Calculations on a Zn atom (neighbours O at 1.94, 1.97, 2.04, 2.18 and 2.26 Å; nearest metal Zn at 2.81 Å; 4.53 Å from the defect) at an O vacancy (charge +1; the missing O was bonded to 1 In, 1 Ga and 1 Zn; nearest metals Ga at 1.9 Å, In at 2.1 Å, Zn at 2.7 Å, Zn at 2.8 Å and Zn at 3.4 Å) in amorphous InGaZnO4 of low density (5.53 g/cm³) with r2SCAN meta-GGA (remark: a learned potential made the glass; it may ionize in a larger cell; this form is never the stable one in HSE06) yield an integrated s spin density within the atom's PAW sphere of 0.006 electrons, an atomic p spin population (PAW sphere) of 0.004 electrons and an atomic d spin population ρd within the PAW radius of 0.002 electrons. With r2SCAN meta-GGA, we obtain for a Zn atom (neighbours O at 1.93, 1.95, 1.99 and 2.03 Å; nearest metal Zn at 2.75 Å; 4.84 Å from the defect) at an O vacancy (charge +1; the missing O was bonded to 4 Zn; nearest metals Zn at 1.9 Å, Zn at 2.0 Å, Zn at 2.8 Å, Zn at 2.9 Å and Zn at 3.2 Å) in amorphous In-Ga-Zn oxide (In:Ga:Zn = 1:3:6) (remark: a learned potential made the glass; this form is never the stable one in HSE06) an integrated s spin density within the atom's PAW sphere of 0.002 electrons, an atomic p spin population (PAW sphere) of 0.002 electrons and an atomic d spin population ρd within the PAW radius of 0.001 electrons. Calculations on an H atom (neighbours Ga at 1.69 Å (which has 4 O), Ga at 1.93 Å (3 O), Ga at 2.06 Å (3 O); nearest O at 2.42 and 2.46 Å) at an O vacancy holding one H (charge 0; as H on metal; the missing O was bonded to 3 Ga; nearest metals Ga at 1.6 Å, Ga at 1.8 Å, Ga at 2.0 Å, Ga at 3.2 Å and Ga at 3.4 Å) in amorphous Ga2O3 with LAK on r2SCAN geometries (remark: a learned potential made the glass; this form is never the stable one in HSE06) yield an integrated s spin density within the atom's PAW sphere of 0.032 electrons. Calculations on a Zn atom (neighbours O at 1.91, 1.93, 2.02 and 2.32 Å; nearest metal Zn at 3.11 Å; 4.58 Å from the defect) at an O vacancy (charge +1; the missing O was bonded to 2 Ga and 1 Zn; nearest metals Ga at 1.6 Å, Ga at 2.0 Å, Zn at 2.3 Å, Zn at 3.5 Å and Ga at 3.6 Å) in amorphous In-Ga-Zn oxide (In:Ga:Zn = 1:1:2) with HSE06 on r2SCAN geometries (remark: a learned potential made the glass; this form is never the stable one in HSE06) yield an integrated s spin density within the atom's PAW sphere of 0.002 electrons, an atomic p spin population (PAW sphere) of 0.003 electrons and an atomic d spin population ρd within the PAW radius of 0.001 electrons.